Computed values

At the r2SCAN+rVV10 level, CsKSb2O4 (C2) (remark: doubtful: it includes the strain energy of another functional's geometry) shows a mixing enthalpy with respect to C2/c CsSbO2 and C2/c KSbO2 of 28.82 meV per atom.